Simulation summary

the reaction MoO2I2* → MoOI2* + O* on Mo(110) precovered with 3.6 C2H5 per nm² (1.12 nm² cell) was studied in r2SCAN+rVV10//rev-vdW-DF2 (remark: the same calculation in rev-vdW-DF2 missed its lab check on clean surfaces' barriers; the layer rearranges into a higher form than its reference, and a lower one may exist), where its intrinsic activation energy of the surface step, from the adsorbed reactant equals 0.56 eV, its ETS − E(gas-phase reactant) equals -5.12 eV and its ETS(covered) − ETS(clean), both relative to the gas phase equals 1.43 eV. Within r2SCAN+rVV10//rev-vdW-DF2, Al(CH3)Cl2* → Al(CH3)Cl* + Cl* on D0₂₃-ZrAl3(110), Al-terminated (remark: the same calculation in rev-vdW-DF2 missed its lab check) is found to have an intrinsic activation energy of the surface step, from the adsorbed reactant of 0.17 eV and an ETS − E(gas-phase reactant) of -1.87 eV. Within rev-vdW-DF2, SiCl2OCH3(ads) → CH3O(ads) + SiCl2(ads) on ZrSi2(021) (Si termination, axis order c < a < b) (remark: this method missed its lab check) is found to have an intrinsic activation energy of the surface step, from the adsorbed reactant of 0.92 eV. Within r2SCAN+rVV10//rev-vdW-DF2, the reaction Mo(Cp)* → Mo* + (Cp)* on Si-terminated Mo5Si3(110) (remark: the same calculation in rev-vdW-DF2 missed its lab check; the saddle has no imaginary mode on a rigid slab; a much lower path may exist) is found to have an intrinsic activation energy of the surface step, from the adsorbed reactant of 3.33 eV. the elementary step RhF6* → RhF5* + F* on H-covered Rh(111) with 9.9 preadsorbed H atoms per nm² (supercell area of 1.01 nm²) was studied in optB88-vdW//rev-vdW-DF2 (remark: the same calculation in rev-vdW-DF2 missed its lab check on clean surfaces' barriers), where its intrinsic activation energy of the surface step, from the adsorbed reactant equals 0.65 eV. Within RPBE//rev-vdW-DF2, Hf(NH3)I2* → HfI2* + NH3* on Hf/N-terminated HfN(100) is found to have an intrinsic activation energy of the surface step, from the adsorbed reactant of 0.73 eV. dissociation of adsorbed HCOOH into adsorbed HCO and OH on Ir(111) with 1.9 cyclopentadienyl (Cp) per nm² already adsorbed (supercell area of 1.61 nm²) was studied in optB88-vdW//rev-vdW-DF2 (remark: the same calculation in rev-vdW-DF2 missed its lab check on clean surfaces' barriers; the layer has a lower arrangement that the search missed), where its intrinsic activation energy of the surface step, from the adsorbed reactant equals 0.27 eV and its reverse activation energy relative to the separately adsorbed products equals 0.31 eV. Within RPBE//rev-vdW-DF2, the step N2H4* → NH2NH* + H* on hfac-precovered Ru(0001) (1.3 hfac/nm²) (1.59 nm² cell, hfac: hexafluoroacetylacetonate) is found to have an intrinsic activation energy of the surface step, from the adsorbed reactant of 1.18 eV and a reverse activation energy relative to the separately adsorbed products of 1.53 eV. Within rev-vdW-DF2, the step CHNH2* → NH2* + CH* on the (001) surface of η2-CuAl (b < c < a) with Al/Cu termination (remark: this method missed its lab check) is found to have an intrinsic activation energy of the surface step, from the adsorbed reactant of 1.02 eV. Within RPBE//rev-vdW-DF2, the reaction HBr* → Br* + H* on Mo/Si-terminated tetragonal MoSi2(110) (remark: the saddle is mainly another motion than the bond's breaking) is found to have an intrinsic activation energy of the surface step, from the adsorbed reactant of 0.05 eV and an ETS − E(gas-phase reactant) of -0.05 eV. the elementary step Si3H8* → SiH3SiH2SiH2* + H* on NiSi(111) (Ni/Si termination, Cl precoverage 6.9 nm⁻²) (supercell area of 1.16 nm²) was studied in optB88-vdW//rev-vdW-DF2 (remark: the same calculation in rev-vdW-DF2 missed its lab check on clean surfaces' barriers; an adsorbed state may be short-lived), where its intrinsic activation energy of the surface step, from the adsorbed reactant equals 0.43 eV. Within RPBE//rev-vdW-DF2, the dissociation of adsorbed SiHI into adsorbed SiH and I on the Co/Si-terminated CoSi2(110) surface is found to have an intrinsic activation energy of the surface step, from the adsorbed reactant of 0.06 eV. the elementary step CH3CH2CH2* + * → CH3CHCH2* + H* on NiAl(100) with Al termination was studied in RPBE//rev-vdW-DF2 (remark: the barrier may be too low, as DFT didn't follow the whole path), where its intrinsic activation energy of the surface step, from the adsorbed reactant equals 1.05 eV. Within r2SCAN+rVV10//rev-vdW-DF2, SiCl3OH* → SiCl3* + OH* on O-precovered, Si-terminated Mo3Si(110) (11.8 O/nm²) (supercell area of 1.35 nm²) (remark: the same calculation in rev-vdW-DF2 missed its lab check on clean surfaces' barriers; the surface itself rearranges; it may split as it lands; the layer has a lower arrangement that the search missed; only an estimate, as no saddle converged) is found to have an intrinsic activation energy of the surface step, from the adsorbed reactant of 1.91 eV. Within optB88-vdW//rev-vdW-DF2, Ti(CH3)Cl* → TiCl* + CH3* on Si/Ti-terminated Ti5Si3(0001) (remark: the same calculation in rev-vdW-DF2 missed its lab check; the program warned about an electronic state) is found to have an intrinsic activation energy of the surface step, from the adsorbed reactant of 0.59 eV. the Si3H8* → SiH3SiHSiH3* + H* step on Si-terminated TaSi2(10-12) at a N(CH3)2 precoverage of 3.9 nm⁻² (supercell area of 1.53 nm²) was studied in optB88-vdW//rev-vdW-DF2 (remark: the same calculation in rev-vdW-DF2 missed its lab check on clean surfaces' barriers; an adsorbed state may be short-lived; it may split as it lands; the saddle has no imaginary mode on a rigid slab; the layer rearranges into a higher form than its reference, and a lower one may exist; the saddle is mainly another motion than the bond's breaking), where its intrinsic activation energy of the surface step, from the adsorbed reactant equals 1.18 eV. Within RPBE//rev-vdW-DF2, the reaction AlCl3* → AlCl2* + Cl* on Al-terminated RuAl(100) precovered with 1.9 chd per nm² (1.61 nm² cell, chd: 1,3-cyclohexadiene) (remark: the saddle has no imaginary mode on a rigid slab) is found to have an intrinsic activation energy of the surface step, from the adsorbed reactant of 0.57 eV and an ETS − E(gas-phase reactant) of -0.83 eV. Within RPBE//rev-vdW-DF2, the splitting of adsorbed AlCl3 into adsorbed AlCl2 and one chlorine adatom on the Al-terminated (001) face of theta-phase CuAl2 precovered with iodine at an areal density of 6.8 atoms/nm² (supercell area of 1.46 nm²) (remark: the surface itself rearranges; the saddle has no imaginary mode on a rigid slab; the layer rearranges into a higher form than its reference, and a lower one may exist) is found to have an intrinsic activation energy of the surface step, from the adsorbed reactant of 1.90 eV. Within optB88-vdW//rev-vdW-DF2, AlH(CH3)2* → AlH(CH3)* + CH3* on Al-terminated Ni2Al3(10-11) (remark: the same calculation in rev-vdW-DF2 missed its lab check) is found to have an intrinsic activation energy of the surface step, from the adsorbed reactant of 0.27 eV and an ETS − E(gas-phase reactant) of -1.63 eV.